Q: What does binary-encounter-Bethe (BEB) theory on G0W0 levels//ωB97X-D3(BJ) give for gaseous Ta(NMe2) (name: (dimethylamido)tantalum) (remark: not checked against measurements)?
A: The total ionization cross section at an incident electron energy of 50 eV is 16.2 Å², the total ionization cross section at an incident electron energy of 70 eV is 16.3 Å², the total ionization cross section at an incident electron energy of 100 eV is 15.3 Å², the total ionization cross section at an incident electron energy of 200 eV is 11.7 Å², the total ionization cross section at an incident electron energy of 500 eV is 6.67 Å² and the total ionization cross section at an incident electron energy of 1000 eV is 4.00 Å².

Task: estimate the binary-encounter-Bethe (BEB) theory on G0W0 levels//ωB97X-D3(BJ) result for gaseous W(NtBu)(NMe2) (name: (tert-butylimido)(dimethylamido)tungsten) (remark: not checked against measurements; a ground state's spin is unsure).
Answer: total ionization cross section at an incident electron energy of 50 eV 28.6 Å², total ionization cross section at an incident electron energy of 70 eV 29.8 Å², total ionization cross section at an incident electron energy of 100 eV 28.7 Å², total ionization cross section at an incident electron energy of 200 eV 22.4 Å², total ionization cross section at an incident electron energy of 500 eV 13.0 Å² and total ionization cross section at an incident electron energy of 1000 eV 7.87 Å²